Computed values

## orthorhombic Ca5Pd7O12 (Pmma)
r2SCANh results
calculated bandgap: 0.72 eV